Simulation summary

At the DFT (PBEsol) level, BiAsO$_4$(001) in I4$_1$/a (8.7 Å film) shows an ionization potential (IP) of 7.26 eV.
According to DFT (PBEsol), the Hf$_\text{Zr}$ defect in Zr$_4$H$_7$O in P$\bar{4}$3m (1 in 8) (remark: doubtful: it includes the strain energy of another functional's geometry) has a substitutional energy of 0.22 eV.
At the DFT (PBE) level, the (110) surface of CuPt in P4/mmm (3.9 Å film) shows an average nearest-neighbor distance of 2.638 Å, a distance between the top and bottom atomic planes of the slab of 1.997 Å and a closest atom–atom distance of 2.638 Å.
According to DFT (r2SCAN), the (110) surface of H4NBr in P-43m (14.0 Å film) has a surface energy σ of 0.21 J m-2.